DFT results

Q: What does r²SCAN+rVV10 give for KAgHg2Cl6 [#15]?
A: The average Bader charge of K is 0.87 e, the average Bader charge of Ag is 0.60 e, the average Bader charge of Hg is 0.90 e and the average Bader charge of Cl is -0.55 e.

Q: What does r²SCAN+rVV10 give for C12H9F6N4P [#4]?
A: The average Bader charge of C is 0.40 e, the average Bader charge of H is 0.15 e, the average Bader charge of P is 4.00 e, the average Bader charge of N is -1.30 e and the average Bader charge of F is -0.83 e.

Q: What does r²SCAN+rVV10 give for C12H8N2O7S [Cc]?
A: The average Bader charge of C is 0.08 e, the average Bader charge of H is 0.13 e, the average Bader charge of O is -0.85 e, the average Bader charge of N is 0.37 e and the average Bader charge of S is 3.25 e.

Task: estimate the r²SCAN result for Ti3MnRh2Ga3 [#189].
Answer: average Bader charge of Ti 1.26 e, average Bader charge of Mn -1.25 e, average Bader charge of Rh -1.05 e and average Bader charge of Ga -0.14 e

Q: What does r²SCAN give for Sc2Ru5P3 [#36]?
A: The average Bader charge of Sc is 1.57 e, the average Bader charge of Ru is -0.30 e and the average Bader charge of P is -0.54 e.

Q: What does r²SCAN+rVV10 give for YMgScSe4 [Imma]?
A: The average Bader charge of Y is 1.97 e, the average Bader charge of Mg is 1.66 e, the average Bader charge of Sc is 1.83 e and the average Bader charge of Se is -1.37 e.

Q: What does r²SCAN give for Sc3Ni2Zn3 [#189]?
A: The average Bader charge of Sc is 1.51 e, the average Bader charge of Ni is -1.35 e and the average Bader charge of Zn is -0.60 e.

Task: estimate the r²SCAN result for LaIrAl3 [#107].
Answer: average Bader charge of La 1.50 e, average Bader charge of Ir -3.71 e and average Bader charge of Al 0.74 e

Q: What does r²SCAN give for Sc4V2Al3C3 [#15]?
A: The average Bader charge of Sc is 1.56 e, the average Bader charge of V is 1.16 e, the average Bader charge of Al is -0.88 e and the average Bader charge of C is -1.98 e.

Q: What does r²SCAN give for Ca2B2O5 (calcium pyroborate) [#14]?
A: The average Bader charge of Ca is 1.63 e, the average Bader charge of B is 2.41 e and the average Bader charge of O is -1.62 e.

Task: estimate the r²SCAN result for V6PdAl [#200].
Answer: average Bader charge of V 0.37 e, average Bader charge of Pd -1.84 e and average Bader charge of Al -0.39 e

Q: What does r²SCAN+rVV10 give for C9H13F6N2O2PRu [P1]?
A: The average Bader charge of F is -0.83 e.

Task: estimate the r²SCAN+rVV10 result for InSb2Se [#160].
Answer: average Bader charge of In 0.77 e, average Bader charge of Sb 0.01 e and average Bader charge of Se -0.79 e

Task: estimate the r²SCAN result for Pd9Cu2Bi [#123].
Answer: average Bader charge of Pd -0.15 e, average Bader charge of Cu 0.31 e and average Bader charge of Bi 0.72 e

Task: estimate the r²SCAN+U result for Fr2RbVF6 [R-3m].
Answer: average Bader charge of Fr 0.94 e, average Bader charge of Rb 0.90 e, average Bader charge of V 2.11 e and average Bader charge of F -0.81 e

Q: What does r²SCAN+rVV10 give for PdVTe4 [Cm]?
A: The average Bader charge of Pd is -0.19 e, the average Bader charge of V is 1.14 e and the average Bader charge of Te is -0.24 e.